DFT results

formula  symmetry  system  theory  remark  result
elemental silicon (Si)  -  substitutional Pt impurity neighboring a substitutional Sn impurity, q = 0  r²SCAN  such values missed their lab check; the ground state's spin is unsure; one k-point can split like atoms by about 0.3 eV; the frozen core may make Si's shifts 10 to 20% too large  silicon 2p initial-state core-level shift (CLS) in binding energy with respect to the pristine crystal, for the one atom with the lower value among 2 inequivalent types 2.8 Å from the center of the defect 0.10 eV; initial-state Si 2p core-level shift (CLS, binding-energy scale) from pristine bulk for one atom in the shell 2.8 Å from the defect center, higher in value of the shell's 2 site classes 0.19 eV; initial-state ΔBE(Si 2p) vs. defect-free crystal (single atom at r = 2.9 Å from defect center) -0.57 eV; Si 2p binding-energy shift from the defect-free crystal in the initial-state approximation (average of 2 atoms 3.2 Å from the defect center) 0.01 eV; initial-state ΔBE(Si 2p) vs. defect-free crystal (single atom at r = 3.3 Å from defect center) -0.09 eV; Si 2p binding-energy shift from the defect-free crystal in the initial-state approximation (average of 2 atoms 3.9 Å from the defect center) 0.10 eV
4H-carborundum  -  Si on the C site neighboring a F interstitial defect, 4H, q = +3, C site (4 × Si at 1.89 Å)  r²SCAN  such values missed their lab check; the frozen core may make Si's shifts 10 to 20% too large  initial-state ΔBE(Si 2p) vs. defect-free crystal (single atom at r = 4.4 Å from defect center) 2.15 eV
alpha-quartz silicon(IV) oxide  P3₂21, #154  Zr incorporated on the Si sublattice neighboring a Cu interstitial defect, q = +1  r²SCAN  such values missed their lab check  silicon 2p initial-state core-level shift (CLS) in binding energy with respect to the pristine crystal, for the one atom with the lower value among 2 inequivalent types 4.1 Å from the center of the defect 1.00 eV; initial-state Si 2p core-level shift (CLS, binding-energy scale) from pristine bulk for one atom in the shell 4.1 Å from the defect center, higher in value of the shell's 2 site classes 1.21 eV; initial-state ΔBE(Si 2p) vs. defect-free crystal (single atom at r = 4.2 Å from defect center) 0.94 eV; initial-state ΔBE(O 1s) vs. defect-free crystal (single atom at r = 5.2 Å from defect center) 0.94 eV
Si2N2O  Cmc21  P on Si's site next to P on Si's site, charge -2  r²SCAN  such values missed their lab check  initial-state ΔBE(Si 2p) vs. defect-free crystal (single atom at r = 2.9 Å from defect center) -2.05 eV; initial-state ΔBE(Si 2p) vs. defect-free crystal (single atom at r = 3.2 Å from defect center) -2.30 eV; initial-state ΔBE(N 1s) vs. defect-free crystal (single atom at r = 3.2 Å from defect center) -0.55 eV; initial-state ΔBE(Si 2p) vs. defect-free crystal (single atom at r = 3.3 Å from defect center) -1.31 eV; initial-state ΔBE(Si 2p) vs. defect-free crystal (single atom at r = 3.4 Å from defect center) -1.60 eV; initial-state ΔBE(O 1s) vs. defect-free crystal (single atom at r = 3.5 Å from defect center) -0.34 eV